Calculated properties

Crystal, Case, Method, Remark, Result
"thermal ALD of CuAl2 on Al/Cu-terminated θ-CuAl2(101) from Cu(P(CH3)3)(acac), then Al(CH3CH(CH2)CH3)3", "doses: 10 Pa for 2 s then 100 Pa for 10 s, with 5 s purges, acac: acetylacetonate", a mean-field microkinetic model on optB88-vdW//rev-vdW-DF2 (worse than guessing on published processes), "this model missed its lab check; growth from the precursor alone may be false; the precursor already loosens a ligand as it lands; the model has no sink for the precursor's carbon, so any that stays limits growth; saturation is unsure, as dense layers rebuild the surface; no growth of CuAl2, with solid C favoured; that may be false, as this functional puts deposition too far uphill; the co-reactant alone keeps depositing its own metal", net growth per cycle (GPC) of Al at 200 °C 0.00 atoms/nm²; net growth per cycle (GPC) of Cu at 200 °C 0.00 atoms/nm²; net growth per cycle (GPC) of Al at 300 °C 0.00 atoms/nm²; net growth per cycle (GPC) of Cu at 300 °C 0.0076 atoms/nm²
"plasma-free, thermal ALD of Ni2Al3 on its own Al-terminated (10-11) face, dosing nickelocene before AlH(CH3)2", "doses: 10 Pa for 2 s then 100 Pa for 10 s, with 5 s purges", a mean-field microkinetic model on rev-vdW-DF2 (worse than guessing on published processes), "this model missed its lab check; the model has no sink for the precursor's carbon, so any that stays limits growth; the cycles deposit an excess of the co-reactant's metal, with solid C favoured; the co-reactant alone keeps depositing its own metal; not yet steady", net growth per cycle (GPC) of Al at 200 °C 51000 atoms/nm²; net growth per cycle (GPC) of Ni at 200 °C 0.00 atoms/nm²
"thermally activated (plasma-free) ALD of NiAl on NiAl(100) with Al termination, exposures in the order NiCl2, AlI3, H2", "doses: 10 Pa for 2 s then 100 Pa for 10 s then 100 Pa for 10 s, with 5 s purges", a mean-field microkinetic model on rev-vdW-DF2 (worse than guessing on published processes), "this model missed its lab check; growth may be false or begin too cold, as the functionals may put it too far downhill; growth from the precursor alone may be false; by-products leave only because the model's crowding weakens their binding; unlimited, CVD-like growth from an endless supply of gas, off the film's composition", net growth per cycle (GPC) of Al at 400 °C 0.0052 atoms/nm²; net growth per cycle (GPC) of Ni at 400 °C 9.6 atoms/nm²
"thermal ALD of RuAl on Al-terminated RuAl(100) from Ru(Me-amd)2(CO)2, then Al(CH3CH(CH2)CH3)3", "doses: 10 Pa for 2 s then 100 Pa for 10 s, with 5 s purges, Me-amd: N,N'-dimethylacetamidinate", a mean-field microkinetic model on r2SCAN+rVV10//rev-vdW-DF2 (worse than guessing on published processes), "this model missed its lab check; depends on steps whose barriers are unknown; growth from the precursor alone may be false; the precursor already loosens a ligand as it lands; the model has no sink for the precursor's carbon, so any that stays limits growth; no growth of RuAl, with solid Al2O3 favoured; that may be false, as this functional puts deposition too far uphill; the co-reactant alone keeps depositing its own metal", net growth per cycle (GPC) of Al at 100 °C 0.075 atoms/nm²